Calculations on Ba3Sr2Pd2 intermetallic in C2/m, monoclinic with r²SCAN yield a number of electrons in occupied 5p states per Ba atom of 6.0, a normalized first moment of the occupied Ba 5p projected density of states about EF of -14.36 eV, a number of electrons in occupied 4d states per Pd atom of 9.7 and a normalized first moment of the occupied Pd 4d projected density of states about EF of -2.77 eV.
Calculations on La3Ag4Sn2 in C2/m with r²SCAN yield a real part of the dielectric function at 633 nm of -1.1 and an imaginary dielectric function ε2(633 nm) of 17.